Al3 Pt2 [#164], free-standing 0.49 nm diameter [2-1-10] nanowire, periodic Al3Pt2 cell of 5 atoms, current parallel to the wire, at 300 K by RPBE on rescaled r2SCAN geometries (remark: not checked against measurements; partly reconstructed from the ideal cut) → ballistic conductance (Fermi level shifted by -0.2 eV) 2.93 G₀, ballistic conductance (Fermi level shifted by -0.1 eV) 2.99 G₀, ballistic conductance (Fermi level shifted by +0.1 eV) 3.00 G₀, ballistic conductance (Fermi level shifted by +0.2 eV) 2.97 G₀
Al3 Ru2 [#139], free-standing 0.44 nm diameter [110] nanowire, periodic Al3Ru2 cell of 5 atoms, current parallel to the wire, at 300 K by PBEsol + non-self-consistent spin-orbit coupling on rescaled r2SCAN geometries (remark: not checked against measurements; functionals differ widely on its moments; its moments gain little, and may vanish with more k-points) → ballistic conductance 1.95 G₀, ballistic conductance per cross-sectional area 0.975 ×10¹⁵ S/m², ratio to the bulk's ballistic conductance per area 1.91, ratio to the bulk's conductivity (at the same constant relaxation time) 1.01
Nb1 Si2 [#180], free-standing 1.01 nm diameter [0001] nanowire, periodic Nb12Si24 cell of 36 atoms, current parallel to the wire, at 300 K by PBEsol on rescaled r2SCAN geometries (remark: not checked against measurements; partly reconstructed from the ideal cut; functionals differ widely on its moments; its moments gain little, and may vanish with more k-points) → ballistic conductance 3.37 G₀, ballistic conductance per cross-sectional area 0.329 ×10¹⁵ S/m², ratio to the bulk's ballistic conductance per area 0.937, ratio to the bulk's conductivity (at the same constant relaxation time) 0.312
Ru2 Si1 [#62], free-standing 0.61 nm diameter [010] nanowire, periodic Ru6Si3 cell of 9 atoms, current parallel to the wire, at 300 K by RPBE on rescaled r2SCAN geometries (remark: not checked against measurements) → ballistic conductance 2.98 G₀, ballistic conductance per cross-sectional area 0.774 ×10¹⁵ S/m², ratio to the bulk's ballistic conductance per area 1.05, ratio to the bulk's conductivity (at the same constant relaxation time) 1.01, share of the ballistic conductance in the majority spin channel 56 %
Al1 Mo3 [#223], free-standing 0.44 nm diameter [110] nanowire, periodic Al2Mo5 cell of 7 atoms, current parallel to the wire, at 300 K by PBEsol on rescaled r2SCAN geometries (remark: not checked against measurements; functionals differ widely on its moments; very sensitive to the Fermi level) → ballistic conductance (Fermi level shifted by -0.2 eV) 0.794 G₀, ballistic conductance (Fermi level shifted by -0.1 eV) 1.28 G₀, ballistic conductance (Fermi level shifted by +0.1 eV) 0.937 G₀, ballistic conductance (Fermi level shifted by +0.2 eV) 0.998 G₀
Hf1 Si2 [#63], free-standing 1.48 nm diameter [100] nanowire, periodic Hf13Si26 cell of 39 atoms, current parallel to the wire, at 300 K by r2SCAN (remark: not checked against measurements; partly reconstructed from the ideal cut; very sensitive to the Fermi level) → ballistic conductance 3.61 G₀, ballistic conductance per cross-sectional area 0.162 ×10¹⁵ S/m², ratio to the bulk's ballistic conductance per area 0.445, ratio to the bulk's conductivity (at the same constant relaxation time) 0.175
Si2 Ta1 [#180], free-standing 0.59 nm diameter [2-1-10] nanowire, periodic Ta3Si6 cell of 9 atoms, current parallel to the wire, at 300 K by PBEsol on rescaled r2SCAN geometries (remark: not checked against measurements; partly reconstructed from the ideal cut) → ballistic conductance (Fermi level shifted by -0.2 eV) 2.99 G₀, ballistic conductance (Fermi level shifted by -0.1 eV) 1.43 G₀, ballistic conductance (Fermi level shifted by +0.1 eV) 1.01 G₀, ballistic conductance (Fermi level shifted by +0.2 eV) 1.40 G₀
Al1 Sc1 [#221], free-standing 1.36 nm diameter [110] nanowire, periodic Al18Sc18 cell of 36 atoms, current parallel to the wire, at 300 K by r2SCAN (remark: not checked against measurements; magnetic here, unlike the bulk, perhaps spuriously; functionals differ widely on its moments) → ballistic conductance 3.27 G₀, ballistic conductance per cross-sectional area 0.175 ×10¹⁵ S/m², ratio to the bulk's ballistic conductance per area 0.453, ratio to the bulk's conductivity (at the same constant relaxation time) 0.207, share of the ballistic conductance in the majority spin channel 56 %
Al3 Pd2 [#164], free-standing 0.74 nm diameter [10-10] nanowire, periodic Al12Pd8 cell of 20 atoms, current parallel to the wire, at 300 K by PBEsol on rescaled r2SCAN geometries (remark: not checked against measurements; partly reconstructed from the ideal cut; a lower structure may have been missed; very sensitive to the Fermi level) → ballistic conductance (Fermi level shifted by -0.2 eV) 1.29 G₀, ballistic conductance (Fermi level shifted by -0.1 eV) 1.19 G₀, ballistic conductance (Fermi level shifted by +0.1 eV) 3.20 G₀, ballistic conductance (Fermi level shifted by +0.2 eV) 2.37 G₀
Os2Al3 [I4/mmm], free-standing 1.06 nm diameter [100] nanowire, 20 atoms per repeat, as Al12Os8, 300 K, current along the wire by r2SCAN (remark: not checked against measurements; magnetic here, unlike the bulk, perhaps spuriously; functionals differ widely on its moments) → ballistic conductance 7.85 G₀, ballistic conductance per cross-sectional area 0.692 ×10¹⁵ S/m², ratio to the bulk's ballistic conductance per area 1.29, ratio to the bulk's conductivity (at the same constant relaxation time) 0.900, share of the ballistic conductance in the majority spin channel 55 %
Pd1 Si1 [#62], free-standing 0.57 nm diameter [010] nanowire, periodic Pd3Si3 cell of 6 atoms, current parallel to the wire, at 300 K by PBEsol + non-self-consistent spin-orbit coupling on rescaled r2SCAN geometries (remark: not checked against measurements; very sensitive to the Fermi level) → ballistic conductance 1.33 G₀, ballistic conductance per cross-sectional area 0.405 ×10¹⁵ S/m², ratio to the bulk's ballistic conductance per area 0.822, ratio to the bulk's conductivity (at the same constant relaxation time) 0.416
Si2 V1 [#180], free-standing 0.65 nm diameter [2-1-10] nanowire, periodic V4Si8 cell of 12 atoms, current parallel to the wire, at 300 K by r2SCAN (remark: not checked against measurements; partly reconstructed from the ideal cut; magnetic here, unlike the bulk, perhaps spuriously; functionals differ widely on its moments; another spin state competes) → ballistic conductance (Fermi level shifted by -0.2 eV) 1.12 G₀, ballistic conductance (Fermi level shifted by -0.1 eV) 1.29 G₀, ballistic conductance (Fermi level shifted by +0.1 eV) 1.51 G₀, ballistic conductance (Fermi level shifted by +0.2 eV) 0.977 G₀